Computed values

When Ti(CH3)Cp adsorbed on Si-terminated C49-TiSi2(021) (axes a < c < b) is calculated with rev-vdW-DF2, the shortest bond from adsorbate Ti to surface Si is 2.55 Å, the shortest bond from adsorbate Ti to surface Ti is 2.84 Å, the shortest bond from adsorbate C to surface Si is 1.94 Å, the longest Ti-C bond length within the adsorbate is 2.61 Å and the longest C-C bond length within the adsorbate is 1.43 Å.